## surface reaction HCOOH_ads → CHOH_ads + O_ads on Ir(111) with 7.8 × 10¹⁴ cm⁻² of preadsorbed CO, surface cell area 1.03 nm²
harmonic transition-state theory on optB88-vdW//rev-vdW-DF2 results
remark: the same calculation in rev-vdW-DF2 missed its lab check on clean surfaces' barriers; the barrier may be too high, as the path starts above the reactants' lowest state; the layer rearranges into a higher form than its reference, and a lower one may exist
log10 of the forward rate coefficient in s⁻¹ at 200 °C: -3.6
log10 of the forward rate coefficient in s⁻¹ at 300 °C: -0.9
log10 of the forward rate coefficient in s⁻¹ at 400 °C: 1.1
log10 of the reactive sticking coefficient at 300 °C, neglecting site blocking by the layer: -13.5

## reaction Ru(acac)2(CO)2* + O* → Ru(acac)2(CO)* + CO2* on Ru(10-11), acac: acetylacetonate
harmonic transition-state theory on optB88-vdW//rev-vdW-DF2 results
remark: the same calculation in rev-vdW-DF2 missed its lab check on barriers; the barrier may be far too high, as the path may not begin at the reactant's lowest pose; only an estimate, as no saddle converged
common logarithm of the rate constant of the forward reaction in s⁻¹ per site, at 200 °C and unit coverages: -5.4
common logarithm of the rate constant of the forward reaction in s⁻¹ per site, at 300 °C and unit coverages: -2.0
common logarithm of the rate constant of the forward reaction in s⁻¹ per site, at 400 °C and unit coverages: 0.4
log10 of the reverse reaction rate per site in s⁻¹ at unit coverages and 300 °C: 1.8